DFT results

Task: estimate the MACE-MPA-0 (machine-learned potential) result for Zr2NiAu3Al2 in No. 156.
Answer: G_VRH 58.57 GPa, Young's modulus (Voigt–Reuss–Hill average) 154.1 GPa, elastic stiffness coefficient c11 212.6 GPa, elastic stiffness coefficient c12 117.8 GPa, elastic stiffness coefficient c13 85.70 GPa and elastic stiffness coefficient c33 252.8 GPa

Q: What does MACE-MPA-0 (machine-learned potential) give for RhIrPt2 in F222?
A: The G_VRH is 118.6 GPa, the Young's modulus (Voigt–Reuss–Hill average) is 313.2 GPa, the mixing enthalpy with respect to I4/mmm RhPt3 and I4/mmm RhIr3 is 33.27 meV atom⁻¹, the Poisson's ratio (Voigt–Reuss–Hill average) is 0.321, the longitudinal acoustic velocity (polycrystalline average) is 4.839 km s⁻¹ and the transverse sound velocity v_t of the polycrystalline aggregate is 2.486 km s⁻¹.

Task: estimate the PET-MAD-S 1.6 (machine-learned potential) result for Sr2IrN2 in No. 139.
Answer: G_VRH 34.96 GPa, Young's modulus (Voigt–Reuss–Hill average) 90.36 GPa, elastic stiffness coefficient c11 109.3 GPa, elastic stiffness coefficient c12 49.69 GPa, elastic stiffness coefficient c13 37.62 GPa and elastic stiffness coefficient c33 199.0 GPa

Task: estimate the PET-OMat-S (machine-learned potential) result for TaNb3Pt5 in Imm2.
Answer: G_VRH 70.74 GPa, Young's modulus (Voigt–Reuss–Hill average) 191.5 GPa, highest zone-center phonon frequency of the computed cell 237.8 cm-1, mixing enthalpy with respect to I4/mmm Ta4Pt5 and I4/mmm Nb4Pt5 -1.311 meV atom⁻¹, Poisson's ratio (Voigt–Reuss–Hill average) 0.353 and longitudinal acoustic velocity (polycrystalline average) 4.426 km s⁻¹

Q: What does rev-vdW-DF2 give for Ge3SSe5 in P31m?
A: The G_VRH is 16.82 GPa, the Young's modulus (Voigt–Reuss–Hill average) is 43.63 GPa, the elastic stiffness coefficient c11 is 107.0 GPa, the elastic stiffness coefficient c12 is 41.08 GPa, the elastic stiffness coefficient c13 is 22.02 GPa and the elastic stiffness coefficient c33 is 26.49 GPa.

Q: What does PET-OMAD-S (machine-learned potential) give for Pd5Se4 in P21/c?
A: The G_VRH is 22.40 GPa, the Young's modulus (Voigt–Reuss–Hill average) is 63.21 GPa, the Poisson's ratio (Voigt–Reuss–Hill average) is 0.411, the longitudinal acoustic velocity (polycrystalline average) is 4.152 km s⁻¹, the transverse sound velocity v_t of the polycrystalline aggregate is 1.615 km s⁻¹ and the Debye temperature from elastic constants is 207.2 K.

Q: What does DFT (r2SCAN) give for MgZn3Se2TeS in No. 8?
A: The G_VRH is 25.66 GPa, the Young's modulus (Voigt–Reuss–Hill average) is 67.20 GPa, the highest zone-center phonon frequency of the computed cell is 332.7 cm-1, the mixing enthalpy with respect to Cmm2 MgZn3Se2Te2 and Cmm2 MgZn3Se2S2 is 16.29 meV atom⁻¹, the Poisson's ratio (Voigt–Reuss–Hill average) is 0.309 and the longitudinal acoustic velocity (polycrystalline average) is 4.475 km s⁻¹.

Task: estimate the MACE-MPA-0 (machine-learned potential) result for NaLi3S4 in No. 21.
Answer: G_VRH 10.27 GPa, Young's modulus (Voigt–Reuss–Hill average) 27.56 GPa, highest zone-center phonon frequency of the computed cell 501.8 cm-1, Poisson's ratio (Voigt–Reuss–Hill average) 0.343, longitudinal acoustic velocity (polycrystalline average) 5.254 km s⁻¹ and transverse sound velocity v_t of the polycrystalline aggregate 2.571 km s⁻¹

Q: What does EAM (force field) give for ZrAuCu2Ni2 in No. 44?
A: The G_VRH is 54.11 GPa, the Young's modulus (Voigt–Reuss–Hill average) is 145.4 GPa, the highest zone-center phonon frequency of the computed cell is 371.8 cm-1, the mixing enthalpy with respect to F-43m ZrAuCu4 and F-43m ZrAuNi4 is 8.839 meV atom⁻¹, the Poisson's ratio (Voigt–Reuss–Hill average) is 0.344 and the longitudinal acoustic velocity (polycrystalline average) is 4.575 km s⁻¹.

Q: What does rVV10 give for 2H-WTe2 in P63/mmc?
A: The G_VRH is 29.01 GPa, the Young's modulus (Voigt–Reuss–Hill average) is 70.36 GPa, the elastic stiffness coefficient c11 is 121.5 GPa, the elastic stiffness coefficient c12 is 25.96 GPa, the elastic stiffness coefficient c13 is 14.17 GPa and the elastic stiffness coefficient c33 is 50.95 GPa.
In the lab, WTe2 (Pmn21) shows a Young's modulus of 149.1 GPa (monolayer).

Q: What does SevenNet-0 (machine-learned potential) give for Mg2Cd3SeSTe3 in C2221?
A: The G_VRH is 12.23 GPa, the Young's modulus (Voigt–Reuss–Hill average) is 33.27 GPa, the highest zone-center phonon frequency of the computed cell is 277.3 cm-1, the mixing enthalpy with respect to I-4m2 Mg2Cd3Se2Te3 and I-4m2 Mg2Cd3S2Te3 is -1.037 meV atom⁻¹, the Poisson's ratio (Voigt–Reuss–Hill average) is 0.360 and the longitudinal acoustic velocity (polycrystalline average) is 3.501 km s⁻¹.

Q: What does MACE-MPA-0 (machine-learned potential) give for CrNi5Zn4 in No. 123?
A: The G_VRH is 68.79 GPa, the Young's modulus (Voigt–Reuss–Hill average) is 179.5 GPa, the elastic stiffness coefficient c11 is 241.4 GPa, the elastic stiffness coefficient c12 is 72.06 GPa, the elastic stiffness coefficient c13 is 139.3 GPa and the elastic stiffness coefficient c33 is 198.2 GPa.

Task: estimate the PET-OMat-S (machine-learned potential) result for CuHg2AlTe3Se in No. 7.
Answer: G_VRH 16.94 GPa, Young's modulus (Voigt–Reuss–Hill average) 44.79 GPa, highest zone-center phonon frequency of the computed cell 312.4 cm-1, mixing enthalpy with respect to Pmn21 CuHg2AlTe4 and Pmn21 CuHg2AlSe4 9.522 meV atom⁻¹, Poisson's ratio (Voigt–Reuss–Hill average) 0.323 and longitudinal acoustic velocity (polycrystalline average) 3.160 km s⁻¹

Q: What does DFT (r2SCAN) give for SiGe2 in No. 20?
A: The G_VRH is 60.31 GPa, the Young's modulus (Voigt–Reuss–Hill average) is 140.9 GPa, the Poisson's ratio (Voigt–Reuss–Hill average) is 0.168, the empirically predicted hardness H_V is 9.107 GPa, the longitudinal acoustic velocity (polycrystalline average) is 5.603 km s⁻¹ and the transverse sound velocity v_t of the polycrystalline aggregate is 3.540 km s⁻¹.

Task: estimate the DFT (PBEsol) result for Ga2Al2PSb2As in Pmm2.
Answer: G_VRH 35.67 GPa, Young's modulus (Voigt–Reuss–Hill average) 90.08 GPa, highest zone-center phonon frequency of the computed cell 394.2 cm-1, mixing enthalpy with respect to Pmm2 Ga2Al2PAs3 and Pmm2 Ga2Al2PSb3 26.07 meV atom⁻¹, Poisson's ratio (Voigt–Reuss–Hill average) 0.262 and empirically predicted hardness H_V 5.387 GPa

Task: estimate the PET-OMat-S (machine-learned potential) result for CrMnAl2 in No. 99.
Answer: G_VRH 111.1 GPa, Young's modulus (Voigt–Reuss–Hill average) 273.4 GPa, elastic stiffness coefficient c11 290.0 GPa, elastic stiffness coefficient c12 136.6 GPa, elastic stiffness coefficient c13 117.1 GPa and elastic stiffness coefficient c33 219.7 GPa

Task: estimate the PET-MAD-S 1.6 (machine-learned potential) result for Zn4CdIn3Ga4 in No. 107.
Answer: G_VRH 11.90 GPa, Young's modulus (Voigt–Reuss–Hill average) 33.15 GPa, highest zone-center phonon frequency of the computed cell 191.4 cm-1, mixing enthalpy with respect to P4/nmm ZnInGa and P4/nmm ZnCdGa 2.510 meV atom⁻¹, Poisson's ratio (Voigt–Reuss–Hill average) 0.393 and longitudinal acoustic velocity (polycrystalline average) 3.065 km s⁻¹

Task: estimate the MACE-MPA-0 (machine-learned potential) result for V2MnRu3 in No. 123 (remark: not the ground state).
Answer: G_VRH 79.85 GPa, Young's modulus (Voigt–Reuss–Hill average) 212.9 GPa, elastic stiffness coefficient c11 303.5 GPa, elastic stiffness coefficient c12 184.9 GPa, elastic stiffness coefficient c13 173.5 GPa and elastic stiffness coefficient c33 257.3 GPa

Task: estimate the PET-OMAD-S (machine-learned potential) result for Mg2CdHgSe4 in No. 82.
Answer: G_VRH 13.12 GPa, Young's modulus (Voigt–Reuss–Hill average) 36.06 GPa, elastic stiffness coefficient c11 57.10 GPa, elastic stiffness coefficient c12 42.90 GPa, elastic stiffness coefficient c13 43.26 GPa and elastic stiffness coefficient c33 59.34 GPa

Task: estimate the SevenNet-0 (machine-learned potential) result for Ti3WRu4 in R-3m.
Answer: G_VRH 47.91 GPa, Young's modulus (Voigt–Reuss–Hill average) 134.4 GPa, elastic stiffness coefficient c11 302.9 GPa, elastic stiffness coefficient c12 203.9 GPa, elastic stiffness coefficient c13 191.7 GPa and elastic stiffness coefficient c33 292.2 GPa

Task: estimate the PET-MAD-S 1.6+D3(BJ) (machine-learned potential) result for Cu3AgCd2Ge2Se4Te4 in No. 1.
Answer: G_VRH 18.72 GPa, Young's modulus (Voigt–Reuss–Hill average) 50.27 GPa, highest zone-center phonon frequency of the computed cell 254.5 cm-1, mixing enthalpy with respect to C2 Ag2CdGeSe2Te2 and C2 Cu2CdGeSe2Te2 2.919 meV atom⁻¹, Poisson's ratio (Voigt–Reuss–Hill average) 0.343 and longitudinal acoustic velocity (polycrystalline average) 3.626 km s⁻¹

Task: estimate the MACE-MPA-0 (machine-learned potential) result for HfAuIn in No. 187.
Answer: G_VRH 45.48 GPa, Young's modulus (Voigt–Reuss–Hill average) 121.6 GPa, elastic stiffness coefficient c11 194.4 GPa, elastic stiffness coefficient c12 123.3 GPa, elastic stiffness coefficient c13 78.34 GPa and elastic stiffness coefficient c33 179.3 GPa

Q: What does DFT (r2SCAN) give for InBiSe2 in Cm?
A: The G_VRH is 11.53 GPa, the Young's modulus (Voigt–Reuss–Hill average) is 29.76 GPa, the Poisson's ratio (Voigt–Reuss–Hill average) is 0.291, the longitudinal acoustic velocity (polycrystalline average) is 2.433 km s⁻¹, the transverse sound velocity v_t of the polycrystalline aggregate is 1.322 km s⁻¹ and the Debye temperature from elastic constants is 140.8 K.

Q: What does DFT (r2SCAN) give for VSnS4 in No. 14 (remark: doubtful)?
A: The G_VRH is 40.76 GPa, the Young's modulus (Voigt–Reuss–Hill average) is 102.5 GPa, the Poisson's ratio (Voigt–Reuss–Hill average) is 0.258, the longitudinal acoustic velocity (polycrystalline average) is 5.459 km s⁻¹, the transverse sound velocity v_t of the polycrystalline aggregate is 3.118 km s⁻¹ and the Debye temperature from elastic constants is 382.2 K.

Task: estimate the SevenNet-l3i5 (machine-learned potential) result for Ir2Ni10Cu3Au in No. 47.
Answer: G_VRH 67.83 GPa, Young's modulus (Voigt–Reuss–Hill average) 182.6 GPa, highest zone-center phonon frequency of the computed cell 265.6 cm-1, mixing enthalpy with respect to Immm IrNi5Cu2 and Immm IrNi5Au2 6.597 meV atom⁻¹, Poisson's ratio (Voigt–Reuss–Hill average) 0.346 and longitudinal acoustic velocity (polycrystalline average) 4.938 km s⁻¹

Task: estimate the PET-OMat-S (machine-learned potential) result for NaAlSe2 in No. 122.
Answer: G_VRH 10.34 GPa, Young's modulus (Voigt–Reuss–Hill average) 27.71 GPa, elastic stiffness coefficient c11 58.71 GPa, elastic stiffness coefficient c12 21.48 GPa, elastic stiffness coefficient c13 25.92 GPa and elastic stiffness coefficient c33 25.71 GPa

Q: What does SevenNet-0 (machine-learned potential) give for La4CoBiSb in No. 38?
A: The G_VRH is 10.28 GPa, the Young's modulus (Voigt–Reuss–Hill average) is 28.89 GPa, the highest zone-center phonon frequency of the computed cell is 151.4 cm-1, the mixing enthalpy with respect to Cmmm La4CoBi2 and Cmmm La4CoSb2 is 1.099 meV atom⁻¹, the Poisson's ratio (Voigt–Reuss–Hill average) is 0.405 and the longitudinal acoustic velocity (polycrystalline average) is 2.956 km s⁻¹.

Task: estimate the PET-OMAD-S (machine-learned potential) result for InAlNSb in No. 156.
Answer: G_VRH 15.92 GPa, Young's modulus (Voigt–Reuss–Hill average) 44.29 GPa, elastic stiffness coefficient c11 87.45 GPa, elastic stiffness coefficient c12 65.25 GPa, elastic stiffness coefficient c13 41.49 GPa and elastic stiffness coefficient c33 141.0 GPa

Q: What does PET-OMat-S (machine-learned potential) give for SrAgIn2Sn in No. 107?
A: The G_VRH is 17.96 GPa, the Young's modulus (Voigt–Reuss–Hill average) is 46.91 GPa, the elastic stiffness coefficient c11 is 57.85 GPa, the elastic stiffness coefficient c12 is 30.19 GPa, the elastic stiffness coefficient c13 is 29.27 GPa and the elastic stiffness coefficient c33 is 70.35 GPa.

Q: What does PET-OMat-S (machine-learned potential) give for Ru4CoNi3Al8 in No. 139?
A: The G_VRH is 111.8 GPa, the Young's modulus (Voigt–Reuss–Hill average) is 278.4 GPa, the highest zone-center phonon frequency of the computed cell is 453.0 cm-1, the mixing enthalpy with respect to P4/mmm RuCoAl2 and P4/mmm RuNiAl2 is -7.529 meV atom⁻¹, the Poisson's ratio (Voigt–Reuss–Hill average) is 0.245 and the longitudinal acoustic velocity (polycrystalline average) is 6.894 km s⁻¹.

Q: What does SevenNet-0 (machine-learned potential) give for Ba2Cu6P3 in No. 189?
A: The G_VRH is 15.47 GPa, the Young's modulus (Voigt–Reuss–Hill average) is 41.05 GPa, the elastic stiffness coefficient c11 is 50.79 GPa, the elastic stiffness coefficient c12 is 34.58 GPa, the elastic stiffness coefficient c13 is 20.67 GPa and the elastic stiffness coefficient c33 is 111.0 GPa.

Task: estimate the SevenNet-l3i5 (machine-learned potential) result for SnNi2SeS2 in No. 12.
Answer: G_VRH 18.14 GPa, Young's modulus (Voigt–Reuss–Hill average) 47.10 GPa, highest zone-center phonon frequency of the computed cell 322.7 cm-1, mixing enthalpy with respect to P-3m1 SnNi2Se3 and P-3m1 SnNi2S3 -4.029 meV atom⁻¹, Poisson's ratio (Voigt–Reuss–Hill average) 0.298 and longitudinal acoustic velocity (polycrystalline average) 3.397 km s⁻¹